Computed values

formula & system & method & remark & result \\
\hline
interstitial H near the interface of amorphous Al2O3 on monolayer MoS2 & 0.4 Å into the monolayer MoS2 from interface 1, bonded to 1 O at charge +1, bonded to 1 S at charge -1 & TASK & one site in one model; one charge is only metastable; its depth differs with its charge; the same calculation in HSE06 missed its lab check & Et − EV (+1/-1, ML MoS2) 2.83 eV \\
near-interfacial O_i defect in the a-HfO2/single-layer MoS2 heterostructure & 0.0 Å into the monolayer MoS2 from interface 2, bonded to 1 Hf + 1 S at charge 0, bonded to 1 Hf + 1 S at charge -2 & HSE06+D3(BJ) & one site in one model; a metastable level; includes a wider rearrangement of the stack; not converged with the cell's size; this method missed its lab check & Et − EV (0/-1, ML MoS2) 2.03 eV; (0/-1) charge transition level relative to the monolayer MoS2 CBM, measured downward 0.09 eV; defect level (0/-1) above EV of a-HfO2 2.94 eV; trap level (0/-1) below EC of a-HfO2 2.61 eV; Et − EV (-1/-2, ML MoS2) 1.94 eV; (-1/-2) charge transition level relative to the monolayer MoS2 CBM, measured downward 0.18 eV \\
S vacancy near the interface of amorphous SiO2 on monolayer MoS2 & 1.5 Å into the monolayer MoS2 from interface 1, at a site bonded to 3 Mo & HSE06+D3(BJ) & one site in one model; one charge is only metastable; a nearby site is lower; a lower state of another sort isn't counted; includes a wider rearrangement of the stack; not converged with the cell's size; a broken-symmetry spin state; this method missed its lab check & Et − EV (-1/-2, ML MoS2) 2.13 eV; (-1/-2) charge transition level relative to the monolayer MoS2 CBM, measured downward -0.01 eV; defect level (-1/-2) above EV of a-SiO2 4.83 eV; trap level (-1/-2) below EC of a-SiO2 2.64 eV \\